First-principles data

Ta3Ti2W3 (Immm) by PET-OMat-S (machine-learned potential) (remark: without LO-TO splitting) => highest phonon wavenumber at q = 0 (without LO–TO splitting) 237 cm-1
Co2Ni (C2/m) by SevenNet-0 (machine-learned potential) (remark: without LO-TO splitting) => highest phonon wavenumber at q = 0 (without LO–TO splitting) 260 cm-1
H4Hg2P2BrCl (Pmm2) by MACE-MPA-0+D3(BJ) (machine-learned potential) (remark: without LO-TO splitting) => highest phonon wavenumber at q = 0 (without LO–TO splitting) 2343 cm-1
SrPdAs (P-6m2) by PET-MAD-S 1.6 (machine-learned potential) (remark: without LO-TO splitting) => highest phonon wavenumber at q = 0 (without LO–TO splitting) 213 cm-1